First-principles data

Task: estimate the ωB97M-V//ωB97X-D3(BJ) result for the gas-phase dissociation IrCp(CO)2⁺ → Ir(CO)2 + Cp⁺ (remark: not checked against measurements).
Answer: ΔE of dissociation at 0 K 4.98 eV

Q: What does rev-vdW-DF2 give for *CH3CH → *CH2CH + *H over W(110) (remark: this method missed its lab check)?
A: The forward barrier Ea,fwd, referenced to the adsorbed reactant is 0.18 eV.

Task: estimate the PW6B95-D3(BJ)//ωB97X-D3(BJ) result for the gas-phase insertion CrO2Cl2 + SiH2 → CrO2(SiH2Cl)Cl (remark: the same calculation in ωB97M-V missed its lab check on transition metals' reaction enthalpies; a species has a lower, rearranged form).
Answer: molar reaction enthalpy ΔrH at T = 298 K -283.6 kJ mol⁻¹

Q: What does PBEsol ΔSCF on r²SCAN+rVV10 geometries give for a C atom (in C5H9O2; bonded to 3 H and C; one of 3 alike) of reacted tBuCOOH (split into C5H9O2 (on Hf) and H (on O)) on amorphous HfO2 with 6.7 OH per nm² (coverage 0.84 per nm²) (remark: not checked against measurements; one small patch, and a learned potential made the glass; other products may be lower)?
A: The core-level C 1s binding-energy shift (relative to C bonded to 3 H and C in gaseous tBuCOOH) is -0.85 eV.

Q: What does harmonic transition-state theory on r²SCAN+rVV10//rev-vdW-DF2 give for the reaction Mo((CH3)3CN)2(N(CH3)2)2* → Mo((CH3)3CN)2(N(CH3)2)* + N(CH3)2* on Mo(110) precovered with 4.6 O per nm² (1.75 nm² cell) (remark: the same calculation in rev-vdW-DF2 missed its lab check on clean surfaces' barriers; may be too fast, as any rise to the separated fragments isn't counted)?
A: The log10(kf/s⁻¹) at 200 °C is 7.0, the log10(kf/s⁻¹) at 300 °C is 8.1, the log10(kf/s⁻¹) at 400 °C is 8.9 and the base-10 logarithm of the reaction probability per incident gas molecule at 300 °C, if not blocked by the layer is 0.0.

Q: What does LDA give for TiO2:In (rutile, 2 In_Ti + 1 V_O in 12 f.u.) (lowest arrangement found, stress-free, space group Pm, the ideal rutile cell's axes a ≤ b) (remark: not checked against measurements; the rutile cell can't hold a distortion that may lower it; the cell is polar, so this may be a frozen ferroelectric's response; undoped rutile TiO2 comes out much too soft; includes local shifts around the defects)?
A: The polarization P from ionic displacements and formal charges is 7.8 μC/cm².

Q: What does ωB97M-V with measured sublimation enthalpies and rev-vdW-DF2's formation energy of the solid give for the reaction 2 Ni(tmeda)Cl2(g) + 10 Al(CH3)2Cl(g) → Ni2Al3(s) + 7 Al(CH3)Cl2(g) + 2 tmeda(g) + 13 CH3(g) (tmeda: tetramethylethylenediamine) (remark: this method missed its lab check)?
A: The change in enthalpy on reaction, ΔH, at 298 K is 18.53 eV.

Task: estimate the transition-state theory on RPBE//r²SCAN+rVV10 result for the etch step (*O)2Si(OH)2 + HF(g) → (*O)2SiF(OH) + H2O(g) (HF replacing OH) on amorphous SiO2 with 4.1 OH per nm² (at a site where one Si atom starts bonded to O at 1.60, O at 1.63, O at 1.64, O at 1.64 Å, 1.45 nm² cell) (remark: r2SCAN+rVV10 missed its lab check on barriers; one patch of a glass that a learned potential made; one site of one small amorphous model; the surface is metastable, as it has a lower form).
Answer: log10 of the rate per empty site in s⁻¹ for gas-phase reactant at 1 Torr crossing the barrier at 25 °C -8.8, log10 of the rate per empty site in s⁻¹ for gas-phase reactant at 1 Torr crossing the barrier at 250 °C -4.1, log10 of the rate per empty site in s⁻¹ for gas-phase reactant at 1 Torr crossing the barrier at 600 °C -1.6, log10 of the rate constant (s⁻¹) from the adsorbed state at 25 °C -4.3, log10 of the rate constant (s⁻¹) from the adsorbed state at 250 °C 2.6 and log10 of the rate constant (s⁻¹) from the adsorbed state at 600 °C 6.2

Q: What does HSE06+rVV10 on r²SCAN+rVV10 geometries give for lone Sr atom on a substrate-free pristine 1H-MoS2 single layer (remark: the same calculation in r2SCAN+rVV10 missed its lab check)?
A: The −ΔE_ads at the most stable site, relative to the free atom is 1.64 eV and the saddle-point energy for passing through, measured from the free-atom limit is 6.81 eV.

Task: estimate the HSE06 result for O at an interstitial site in amorphous In-Zn oxide (In:Zn = 1:3 at. ratio) (at a site where it rests at charge 0 as a peroxide ion, with O bonded to Zn at 1.95 Å, In at 2.21 Å, and O bonded to Zn at 1.95 Å, Zn at 2.06 Å, Fermi level at the conduction band minimum, against ½O2) (remark: a learned potential made the glass; not checked against measurements, and a related check on crystals missed; one site in one model; includes a lasting rearrangement of the glass).
Answer: energy of formation for charge state -2 -0.08 eV

Q: What does r²SCAN with HSE06 band edges give for Be on Ge's site in zinc-blende GeSi [F-43m] (remark: a further charge may be stable)?
A: The highest stable charge state is 0.00 e and the lowest value of q among the stable charge states is -2 e.

Q: What does HSE06 give for Ni adatom on free-standing monolayer GaS (remark: the defect holds the carrier little better than the perfect sheet does; such values missed their lab check)?
A: The transition level ε(+1/+2) measured from the VBM is -0.75 eV, the transition level ε(+1/+2) measured down from the CBM is 3.99 eV and the (+2/+1) charge transition level relative to the vacuum level is -7.52 eV.

Task: estimate the LDA result for B1 MgO ((001) film clamped to the lattice of NbN, space group I4/mmm, pseudocubic axes a ≤ b, single domain at 0 K and fixed strain) (remark: not checked against measurements; r2SCAN+rVV10 misses the rise in permittivity seen in real (Be,Mg)O films).
Answer: average static permittivity ⟨εs⟩ 14.8, static relative permittivity along the film normal 6.86, εa(0) 18.8, static dielectric constant along b 18.8 and static dielectric tensor component εcc 6.86

Task: estimate the r²SCAN+rVV10 result for hydroxylated β-Ga2O3(010) (5.8 terminal + 5.8 bridging OH per nm²) with adsorbed BCl3 (coverage 0.73 per nm², intact) (remark: a bond of the surface opens).
Answer: surface deformation energy 1.92 eV, E(adsorbate in adsorbed geometry) − E(relaxed free adsorbate) 2.26 eV, interaction energy between the distorted adsorbate and distorted surface -5.82 eV, nonlocal vdW term of the adsorption energy -0.36 eV, zero-point vibrational energy difference upon adsorption 0.03 eV and harmonic wavenumber of the highest-frequency adsorbate mode 1077 cm-1

Q: What does PBE0-D3(BJ)/SMD//B3LYP-D4 with no outer waters give for the aqueous complexation of [Sr(H2O)9]²⁺ by NH2OH yielding [Sr(NH2OH)(H2O)7]²⁺ + 2 H2O (ligand, in any protonation state: hydroxylamine) (remark: the same calculation in ωB97M-V/SMD missed its lab check; the method's mean absolute error on like measurements is 8.8 log units)?
A: The decadic logarithm of the complexation constant at 25 °C is 0.7.

Task: estimate the HSE06 on r²SCAN geometries result for a Zn atom (bonded to 4 O; 3.09 Å from the defect) at an O vacancy (charge +2; the missing O was bonded to 1 In, 1 Ga and 1 Zn; nearest metals In at 2.2 Å, Zn at 2.3 Å, Ga at 2.8 Å, Zn at 3.1 Å and Zn at 3.4 Å) in amorphous oxide with a metal composition of In:Ga:Zn = 1:1:4 (remark: such values missed their lab check; a learned potential made the glass; the sign means little, as η is near 1).
Answer: ⁶⁷Zn quadrupole coupling constant (C_Q) -19.8 MHz

Task: estimate the r²SCAN ΔSCF on r²SCAN+rVV10 geometries result for a Cl atom (bonded to Si of the surface; one of 2 alike) of reacted SnCl4 (split into Cl2Sn (on Ni and Si) and 2 × Cl (on Si)) on bare NiSi (010) substrate (Pnma axes, b < a, c) (coverage 0.89 per nm²) (remark: not checked against measurements; the thin slab distorts; the surface is metastable, as it has a lower form; other products may be lower).
Answer: Cl 2p3/2 binding energy shift relative to Cl bonded to Sn in gas-phase SnCl4 (work function of the adsorbate-free surface added) -2.83 eV, Cl 2p3/2 binding-energy shift excluding final-state relaxation, relative to Cl bound to Sn in gaseous SnCl4 and aligned to the vacuum level by adding the adsorbate-free work function -0.49 eV and core-hole screening part of the Cl 2p3/2 CLS relative to Cl bonded to Sn in an isolated SnCl4 molecule, with the pre-adsorption surface work function added to the binding energy -2.34 eV

Q: What does optB88-vdW//r²SCAN+rVV10 give for bis(tert-butylimido)bis(dimethylamido)molybdenum adsorbed on a full inhibitor layer of butanal (bound by butanal → C4H8O*; 0.9 per nm²) on amorphous Si3N4 with 4.3 NH2 and 4.3 NH per nm² (1.16 nm² cell) (remark: not checked against measurements; crowded by its periodic images; one patch of a glass that a learned potential made; the slab has a lower form)?
A: The E_ads of the molecule (negative = bound) is -1.61 eV.

Q: What does RPBE give for the •Si≡O3 defect near the interface of SiO2 on Si-strained Si0.75Ge0.25(001) (3.6 Å into the amorphous SiO2 from interface 2, total charge 0, reaction: Si• + HCl → Si-Cl + H) (remark: one path at one site in one model; the released atom ends up bonded, not free; an end point may not be fully relaxed; the path dips below its start; not checked against measurements)?
A: The total-energy change from initial to final state is -1.11 eV.

Q: What does CCSD(T)//ωB97X-D3(BJ) give for the gas-phase dissociative ionization e⁻ + SiH2Et2 → SiH2Et + C2H5⁺ + 2 e⁻ (remark: not checked against measurements)?
A: The thermochemical reaction threshold ΔE(0 K) is 11.73 eV.

Q: What does rev-vdW-DF2 give for Ru(CO)3 adsorbed on the Ru(0001) surface precovered with 12.6 × 10^14 O atoms/cm² (1.59 nm² cell)?
A: The shortest ruthenium-ruthenium bond from adsorbate to surface is 2.90 Å, the Ru–C bond length in the adsorbate is 1.90 Å and the C–O bond length in the adsorbate is 1.14 Å.

Task: estimate the optB88-vdW//rev-vdW-DF2 result for CCHCHCHCHC* → CCHCHCHCC* + H* on Si-terminated TiSi(210) (b < c < a) (remark: the same calculation in rev-vdW-DF2 missed its lab check).
Answer: forward barrier Ea,fwd, referenced to the adsorbed reactant 1.41 eV

Q: What does r²SCAN+rVV10 give for HNMe2 adsorbed on bare cubic TaN(100), distorted (coverage 0.65 per nm², intact) (remark: the thin slab distorts; the surface is metastable, as it has a lower form)?
A: The net QTAIM charge of the adsorbate is 0.02 e and the change in surface work function due to the adsorbate is -0.52 eV.

Task: estimate the B3LYP-D4/C-PCM with 12 explicit outer waters result for the neutral complex [Zr(H2PO2)(OH)3(H2O)2] in water (octahedral, singlet, ligand bound by 1 O; ligand, in any protonation state: hypophosphite).
Answer: average Zr–O bond distance to the ligand 2.132 Å, average Zr–OH bond length 2.024 Å, Zr–water bond distance (avg.) 2.290 Å, number of solute–H···OH₂ hydrogen bonds to the outer waters 4 and number of solute–outer water hydrogen bonds with the solute as acceptor 5

Task: estimate the r²SCAN result for 0.781 at.% N-substituted Si (Fd-3m, impurity density 3.9×10²⁰ cm⁻³) (periodic array of neutral dopants, at the undoped r2SCAN lattice, site symmetry 3m, no spin-orbit coupling) (remark: not checked against measurements; another form is close in energy, and other methods may prefer it; other states lie between the host-like edges).
Answer: computed bandgap from the top of the filled bands to the bottom of the empty bands in the doped cell, on the sampled k-mesh 0.409 eV

Q: What does PBE0-D3(BJ)//ωB97X-D3(BJ) give for the gas-phase dissociation GaHEt → GaEt + H (remark: not checked against measurements)?
A: The bond dissociation energy D_0 is 1.66 eV.

Task: estimate the PBEsol result for indium- and lanthanum-codoped wurtzite AlN, with 12.5% and 12.5% of cation sites occupied, respectively (stress-free, one quasi-random Al36In6La6N48 cell) (remark: the same calculation in r2SCAN+rVV10 missed its lab check).
Answer: thickness coupling coefficient kt² 7.1 %

Task: estimate the LDA result for wurtzite Al0.67Sc0.33N with Ga on 8.33% of the cation sites ((0001) film at +3% biaxial strain, one quasi-random Al28Sc16Ga4N48 cell, single domain) (remark: not checked against measurements).
Answer: elastic tensor component C11 289 GPa, elastic tensor component C12 148 GPa, elastic tensor component C13 138 GPa, elastic tensor component C33 123 GPa and elastic tensor component C44 123 GPa

Q: What does r²SCAN+rVV10 give for Lu/Ta co-substituted Pca2₁ ZrO2 (Lu on 3.12% of cation sites, Ta on 3.12% of cation sites) (stress-free, one quasi-random Zr30LuTaO64 cell, single domain, axis 1 the long one and 3 along the polarization as counted from fluorite)?
A: The e33^clamped-ion is 0.66 C/m², the internal-strain contribution to the piezoelectric constant e33 is -2.31 C/m² and the clamped-ion elastic stiffness C33 is 423 GPa.

Task: estimate the LAK on r²SCAN geometries result for the P42/mnm phase of SnO2 in which bismuth substitutes for 2.08% of the tin atoms (5.7×10²⁰ dopants per cm³) (periodic array of neutral dopants, at the undoped r2SCAN lattice, no spin-orbit coupling) (remark: not checked against measurements).
Answer: change in VBM energy due to doping, with the host atom cores as reference -0.009 eV, fraction of spectral weight preserved at the valence band edge 99 %, atom-projected weight of Bi at the valence band edge EV 0.0 % and spin splitting at the top of the valence band (E_minority − E_majority) 0.011 eV

Task: estimate the optB88-vdW//rev-vdW-DF2 result for TiBr adsorbed on Al-terminated Al3Ti(110) (remark: the same calculation in rev-vdW-DF2 missed its lab check; the program warned about an electronic state).
Answer: formation energy relative to Ti(s), HBr(g) and H2(g) -1.68 eV

Q: What does LDA give for the anatase polymorph of TiO2 with 2 Ga and 2 Ta incorporated substitutionally at Ti sites for every 8 formula units (lowest arrangement found, stress-free) (remark: the same calculation in r2SCAN+rVV10 missed its lab check; these methods wrongly put other TiO2 phases below rutile)?
A: The ΔE vs. rutile is 0.9 meV per formula unit.